First-principles data

[r2SCAN meta-GGA] CaAg2ZnF8 (P-1): average volume of silver atoms by Bader partitioning = 15.6 Å³, average volume of calcium atoms by Bader partitioning = 12.2 Å³, average volume of zinc atoms by Bader partitioning = 8.7 Å³, average volume of fluorine atoms by Bader partitioning = 14.9 Å³
[r2SCAN+rVV10] C16H24B2P2 (P-1): average volume of carbon atoms by Bader partitioning = 11.3 Å³, average volume of hydrogen atoms by Bader partitioning = 7.9 Å³, average volume of boron atoms by Bader partitioning = 4.0 Å³, average volume of phosphorus atoms by Bader partitioning = 10.5 Å³
[r2SCAN meta-GGA] CaMgPt (P-62m): average volume of calcium atoms by Bader partitioning = 13.9 Å³, average volume of magnesium atoms by Bader partitioning = 7.8 Å³, average volume of platinum atoms by Bader partitioning = 42.9 Å³
[r2SCAN meta-GGA] hexagonal close-packed Pb: average volume of lead atoms by Bader partitioning = 30.9 Å³
[r2SCAN meta-GGA] Zn5Hf4Y (P4/mmm): average volume of yttrium atoms by Bader partitioning = 16.9 Å³, average volume of hafnium atoms by Bader partitioning = 16.9 Å³, average volume of zinc atoms by Bader partitioning = 20.1 Å³
[r2SCAN+U] ZnFeO4B (Pmc2_1): average volume of zinc atoms by Bader partitioning = 8.6 Å³, average volume of iron atoms by Bader partitioning = 7.8 Å³, average volume of boron atoms by Bader partitioning = 1.6 Å³, average volume of oxygen atoms by Bader partitioning = 12.5 Å³
[r2SCAN meta-GGA] Ni12Ho2P7 (P-6): average volume of holmium atoms by Bader partitioning = 14.0 Å³, average volume of nickel atoms by Bader partitioning = 10.5 Å³, average volume of phosphorus atoms by Bader partitioning = 14.3 Å³
[r2SCAN+U] Ti8LiO16 (P1): average volume of lithium atoms by Bader partitioning = 2.6 Å³, average volume of titanium atoms by Bader partitioning = 7.0 Å³, average volume of oxygen atoms by Bader partitioning = 12.8 Å³
[r2SCAN meta-GGA] SrMnPtO6 (P312): average volume of strontium atoms by Bader partitioning = 17.6 Å³, average volume of manganese atoms by Bader partitioning = 6.5 Å³, average volume of platinum atoms by Bader partitioning = 11.6 Å³, average volume of oxygen atoms by Bader partitioning = 14.0 Å³
[r2SCAN meta-GGA] Rh12Ba2Si7 (P-6): average volume of barium atoms by Bader partitioning = 21.0 Å³, average volume of rhodium atoms by Bader partitioning = 17.2 Å³, average volume of silicon atoms by Bader partitioning = 11.2 Å³
[r2SCAN+rVV10] CsPSeS2 (Immm): average volume of cesium atoms by Bader partitioning = 36.1 Å³, average volume of phosphorus atoms by Bader partitioning = 11.9 Å³, average volume of selenium atoms by Bader partitioning = 32.1 Å³, average volume of sulfur atoms by Bader partitioning = 35.0 Å³
[r2SCAN meta-GGA] Rb7CuAu4O2 (Immm): average volume of rubidium atoms by Bader partitioning = 27.5 Å³, average volume of copper atoms by Bader partitioning = 21.7 Å³, average volume of gold atoms by Bader partitioning = 45.1 Å³, average volume of oxygen atoms by Bader partitioning = 17.4 Å³
[r2SCAN meta-GGA] MgCuF5 (C2/c): average volume of copper atoms by Bader partitioning = 6.9 Å³, average volume of magnesium atoms by Bader partitioning = 4.7 Å³, average volume of fluorine atoms by Bader partitioning = 13.9 Å³
[r2SCAN meta-GGA] UNa5S5 (C2/m): average volume of sodium atoms by Bader partitioning = 9.9 Å³, average volume of uranium atoms by Bader partitioning = 18.6 Å³, average volume of sulfur atoms by Bader partitioning = 37.0 Å³
[r2SCAN meta-GGA] Y6AgAl3 (P21/m): average volume of yttrium atoms by Bader partitioning = 19.6 Å³, average volume of silver atoms by Bader partitioning = 34.8 Å³, average volume of aluminum atoms by Bader partitioning = 34.0 Å³
[r2SCAN+U+rVV10] VK6Br8 (Fm-3m): average volume of potassium atoms by Bader partitioning = 21.8 Å³, average volume of vanadium atoms by Bader partitioning = 13.0 Å³, average volume of bromine atoms by Bader partitioning = 42.6 Å³
[r2SCAN meta-GGA] RbKTcF6 (P-31c): average volume of rubidium atoms by Bader partitioning = 26.4 Å³, average volume of potassium atoms by Bader partitioning = 20.8 Å³, average volume of technetium atoms by Bader partitioning = 10.5 Å³, average volume of fluorine atoms by Bader partitioning = 16.2 Å³
[r2SCAN meta-GGA] PdNb2Zr2 (I4/mmm): average volume of zirconium atoms by Bader partitioning = 16.0 Å³, average volume of niobium atoms by Bader partitioning = 20.0 Å³, average volume of palladium atoms by Bader partitioning = 23.3 Å³
[r2SCAN meta-GGA] B2 CdYb: average volume of ytterbium atoms by Bader partitioning = 19.3 Å³, average volume of cadmium atoms by Bader partitioning = 33.2 Å³
[r2SCAN meta-GGA] NaBiMoO8S (I-4): average volume of sodium atoms by Bader partitioning = 8.5 Å³, average volume of bismuth atoms by Bader partitioning = 16.8 Å³, average volume of molybdenum atoms by Bader partitioning = 9.9 Å³, average volume of sulfur atoms by Bader partitioning = 3.3 Å³, average volume of oxygen atoms by Bader partitioning = 14.1 Å³
[r2SCAN meta-GGA] Zn2Pt (Cmcm): average volume of platinum atoms by Bader partitioning = 19.7 Å³, average volume of zinc atoms by Bader partitioning = 11.3 Å³
[r2SCAN meta-GGA] GaTi4MgC2 (P-6m2): average volume of magnesium atoms by Bader partitioning = 12.0 Å³, average volume of titanium atoms by Bader partitioning = 13.1 Å³, average volume of gallium atoms by Bader partitioning = 22.2 Å³, average volume of carbon atoms by Bader partitioning = 14.3 Å³
[r2SCAN meta-GGA] CaCu8P4 (I4/m): average volume of calcium atoms by Bader partitioning = 15.5 Å³, average volume of copper atoms by Bader partitioning = 11.7 Å³, average volume of phosphorus atoms by Bader partitioning = 20.1 Å³
[r2SCAN+rVV10] C13H18N2O (P21): average volume of carbon atoms by Bader partitioning = 9.4 Å³, average volume of hydrogen atoms by Bader partitioning = 6.3 Å³, average volume of oxygen atoms by Bader partitioning = 17.2 Å³, average volume of nitrogen atoms by Bader partitioning = 12.6 Å³